1. tetragonal Tb5FeSb9 in P4/n, No. 85: DFT-PBE formation enthalpy -0.60 eV atom⁻¹
2. monoclinic NaSH (sodium hydrosulfide) in P2_1/m, No. 11: PBE+D3(BJ) formation enthalpy -0.79 eV atom⁻¹; vs measured: NaSH (R-3m): formation enthalpy = -56.76 kcal/mol
3. Al3PSb2 in P3m1: DFT-PBEsol formation enthalpy -0.19 eV atom⁻¹
4. orthorhombic RuCo2Ni3Si3 in Amm2, No. 38: DFT-PBEsol formation enthalpy -0.51 eV atom⁻¹